Calculations on CaGeO3 perovskite [Pnma] (-0.5% uniaxial strain along [001]) with r²SCAN yield a first-shell O bond distance (max.) of 1.899 Å and a mean lateral strain ε<sub>lat</sub> of 0.141 %.